{"formula": "NbSnS2Se2", "sg": "P3m1", "xc": "LDA", "remark": "doubtful: it includes the strain energy of another functional's geometry", "ΔE_f [eV per atom]": -0.57}
{"formula": "ordered LiTa0.5Nb0.5O3", "sg": "C2/m, no. 12", "xc": "PBE", "remark": "doubtful: it includes the strain energy of another functional's geometry", "ΔE_f [eV per atom]": -2.63}
{"formula": "niobium arsenide", "sg": "I41md, no. 109", "xc": "PET-MAD-S 1.6 (machine-learned potential)", "ΔE_f [eV per atom]": -0.79}
{"formula": "c-zirconia", "xc": "PBEsol", "ΔE_f [eV per atom]": -3.51, "measured": "ZrO2 (baddeleyite, P21/c): formation enthalpy = -1097.5 kJ/mol (298.15 K)"}
{"formula": "Ba2Hf2P3Cl3", "sg": "P-6m2, no. 187", "xc": "PBEsol", "ΔE_f [eV per atom]": -1.41}
{"formula": "Sr2CaCr6O12", "sg": "P-6, no. 174", "xc": "PBE+U", "ΔE_f [eV per atom]": -2.54}
{"formula": "CoPt3Ge2Si2", "sg": "Pm, no. 6", "xc": "PW91", "remark": "doubtful: it includes the strain energy of another functional's geometry", "ΔE_f [eV per atom]": -0.50}
{"formula": "NbW2Al", "sg": "Fm-3m", "xc": "SevenNet-l3i5 (machine-learned potential)", "ΔE_f [eV per atom]": -0.01}
{"formula": "Ta4HfC5", "sg": "C2/m", "xc": "PBEsol", "ΔE_f [eV per atom]": -0.76}
{"formula": "K2NaNb3O9", "sg": "P3m1, no. 156", "xc": "MACE-MPA-0+D3(BJ) (machine-learned potential)", "ΔE_f [eV per atom]": -2.64}
{"formula": "Zn5Se2Te3", "sg": "I-4m2", "xc": "LDA", "ΔE_f [eV per atom]": -0.51}
{"formula": "3C-silicon carbide", "xc": "LDA", "remark": "doubtful: it includes the strain energy of another functional's geometry", "ΔE_f [eV per atom]": -0.25, "measured": "formation enthalpy = -65.3 kJ/mol (cubic, beta, 298.15 K)"}
{"formula": "Mg2InPO2", "sg": "I4/mmm, no. 139", "xc": "revTPSS", "remark": "doubtful: it includes the strain energy of another functional's geometry", "ΔE_f [eV per atom]": -1.59}
{"formula": "ScGeSe2I", "sg": "I-4m2, no. 119", "xc": "PBEsol", "ΔE_f [eV per atom]": -0.80}
{"formula": "LiCo6P4", "sg": "P-6m2, no. 187", "xc": "LDA", "ΔE_f [eV per atom]": -0.81}
{"formula": "Ti2WNiSi4", "sg": "Pm", "xc": "MACE-MPA-0 (machine-learned potential)", "ΔE_f [eV per atom]": -0.46}